First-principles data

1. LaBiO3 (space group R3c): HSE ΔEf -2.3 eV atom⁻¹
2. ScRhO3 (space group R3c), temperature: 300, grain: 2: Boltzmann equation in r²SCAN isotropic average of the lattice thermal conductivity tensor at 300 K (Boltzmann transport, r2SCAN meta-GGA) 25.14 W m-1 K-1, r2SCAN BTE phonon thermal conductivity κph in the direction of poorest heat conduction at 300 K 22.92 W m-1 K-1, ratio of κL in the most conductive direction to that in the least conductive at 300 K (Boltzmann transport, r²SCAN) 1.29, mean ratio of phonon line width to phonon frequency at 300 K (DFT-BTE, r2SCAN) 0.86 %, wave-like tunneling fraction of the lattice thermal conductivity at 300 K from the Boltzmann transport equation with r2SCAN 1.05 %, r2SCAN-BTE mean phonon thermal conductivity κph at 300 K with 2 nm grains 2.16 W m-1 K-1
3. MgCd2ZnAs4 (space group P21): r²SCAN net spin moment 0.0 μB per atom
4. BeCrP2O7 (space group P21): r²SCAN+U atomic volume 12 Å³/atom
5. Cu3Ge18O32(100) surface (space group Cm): r²SCAN surface energy per unit area 0.3 J m⁻²
6. TlLaTe2 (space group R-3m), temperature: 300: Boltzmann equation in PET-MAD, on a structure that the potential relaxed and DFT didn't orientationally averaged κph at T = 300 K from the BTE with MLIP force constants 0.52 W m-1 K-1, κph at 300 K along the most thermally conductive direction, from the BTE using a machine learning potential (MLP) 0.61 W m-1 K-1, smallest principal value of the MLIP-based BTE lattice thermal conductivity tensor at 300 K 0.33 W m-1 K-1, max/min LTC anisotropy at 300 K (MLIP-BTE) 1.86, isotopically pure mean κL at 300 K (MLIP, BTE) 0.52 W m-1 K-1, MLIP-BTE average phonon linewidth normalized by frequency at 300 K 5.48 %
7. Li2GeSe2 (space group P21/m), (001) surface: r²SCAN+rVV10 surface energy per unit area 0.2 J m⁻²
8. MgIn2SnP4 (space group I-42m), temperature: 300, mass of: Mg, mass: 112.4: Boltzmann equation in r²SCAN+rVV10, with Mg's mass set to 112.4 relative coherence contribution to the lattice thermal conductivity at 300 K (BTE, r2SCAN, one element's mass changed) 0.33 %, four-phonon scattering fraction for heat-carrying modes at 300 K from the Boltzmann transport equation with r2SCAN and an altered atomic mass for one element 15.9 %, κ-weighted median phonon MFP at 300 K with mass substitution on one element (Boltzmann transport, r2SCAN meta-GGA) 430.2 nm, a-axis lattice thermal conductivity κ_lat at 300 K with mass substitution on one element (r2SCAN, phonon BTE) 30.13 W m-1 K-1, b-direction κph at 300 K from the Peierls–Boltzmann equation at the r²SCAN level, with one element assigned a different atomic mass 30.13 W m-1 K-1, κL along c at 300 K (r2SCAN BTE, mass of one atomic species changed) 30.58 W m-1 K-1
9. GaHfNbO6 (space group I-4): r²SCAN bulk elastic modulus 207 GPa
10. PbTe3(201) surface (space group P4/mmm): r²SCAN+rVV10 (remark: perhaps lowered by a distortion) surface energy per unit area 0.4 J m⁻²
11. Li4Be2As2S (space group P-3m1), antisite Li on the Be sublattice: a hydrogen-like model (on r²SCAN's band mass) (remark: a hydrogen-like estimate) energy of the defect's acceptor level (E_VBM = 0) 0.08 eV, distance of the deepest charge transition level from the closer band edge 0.08 eV
12. PdHfO4 (space group Cmmm): r²SCAN shear modulus 91.7 GPa, E 242 GPa
13. (SF3)(BF4) (space group P23): HSE computed direct band gap 7.72 eV
14. SrLa3Mn4Sn4 (space group P4mm), double counting: fixed, bands: r2scan, kelvin: 600, wavelength: 5000: r²SCAN+DMFT at 600 K with a fixed double counting Eg from paramagnetic DMFT optics 0.0 eV, R(5000 nm) from DMFT 73 %, α_DMFT(λ = 5000 nm) 16.0 per μm, DMFT optical spectral weight below 0.5 eV relative to band theory 53 %, DMFT solar absorptance of a flat surface 53 %, DMFT luminous transmittance of a 10 nm thick metallic film 32 %
15. MgSc2O4(100) surface (space group Fd-3m): r²SCAN surface energy per unit area 1.3 J m⁻²
16. hambergite (Be2(BO3)(OH)): r²SCAN ΔEf -2.5 eV atom⁻¹
17. Rb2K4O (space group P-6m2): r²SCAN mean imaginary relative permittivity ε″ due to interband transitions in the 800–2500 nm range 3.8, volume-normalized absorption cross-section of a small spherical particle in water, averaged over λ = 700–1350 nm 66.9 μm² per μm³, volume-normalized absorption cross-section of a small spherical particle in water, averaged over λ = 400–700 nm 19.5 μm² per μm³
18. antiperovskite Mn3HgN: r²SCAN ΔEf -0.3 eV atom⁻¹
19. Fe6GeTe6S2 (space group C222): r²SCAN+DMFT at 600 K with a fixed double counting resistivity change with the assumed scattering rate scaled by 0.1 62 %
20. CsGaSnTe4 (space group P4/nbm): r²SCAN+rVV10 bulk elastic modulus 12 GPa
21. half-Heusler FeZrTe: r²SCAN atomic volume 19 Å³/atom
22. Sc2O2S (space group P-3m1): r²SCAN with the gap of HSE06, with independent particles extinction coefficient k of the film at 193 nm 1.43, film refractive index at 193 nm 2.98
23. NbNCl (space group Pmmn): r²SCAN calculated density 4.25 g/cc, ΔE vs. competing phases 19 meV per atom, cohesion energy 5.53 eV atom⁻¹, density of states at the Fermi energy 0.24 per eV per atom
24. La4Ti3O12 (space group R32), (11-20) surface: r²SCAN surface energy per unit area 1.2 J m⁻²
25. Cs2AgTaTe4 (space group Fddd): HSE computed direct band gap 1.97 eV, computed Eg (with SOC) 1.68 eV
26. CdP2 (space group I4122): r²SCAN net spin moment 0.0 μB per atom
27. Mg2VO3 (space group P-3m1), temperature: 300: Boltzmann equation in r²SCAN (remark: without scattering by spins) lattice thermal conductivity (κxx + κyy + κzz)/3 at 300 K in r2SCAN 27.8 W m-1 K-1, r2SCAN BTE phonon thermal conductivity κph in the direction of poorest heat conduction at 300 K 24.14 W m-1 K-1, ratio of κL in the most conductive direction to that in the least conductive at 300 K (Boltzmann transport, r²SCAN) 1.23
28. Mo3Ir (space group Pm-3n), (321) surface: r²SCAN surface energy per unit area 3.0 J m⁻²
29. Cs9Pt3In5 (space group P-6m2), wavelength: 633, thickness: 10: r²SCAN absolute reflectance anisotropy between polarizations at 633 nm 5 points, volume-normalized absorption cross-section of a small spherical particle in water, averaged over λ = 400–700 nm 38.4 μm² per μm³, volume-normalized absorption cross-section of a small spherical particle in water, averaged over λ = 700–1350 nm 18.3 μm² per μm³, mean imaginary relative permittivity ε″ due to interband transitions in the 800–2500 nm range 5.4
30. Al8Si15As9 (space group P-4m2): r²SCAN direction-averaged CLTE at 300 K (full QHA with r2SCAN) 3.9 ppm/K, r²SCAN fraction of the positive part of CTE(300 K) compensated by modes with γi < 0 23 %
31. Y2InZrN2 (space group P63/mmc): GGA-PBEsol bulk elastic modulus 124 GPa
32. Fe3Co2Ir3 (space group P4/mmm): r²SCAN, by a search for non-collinear orders net magnetic moment (non-collinear calculation) 13.18 μB per formula unit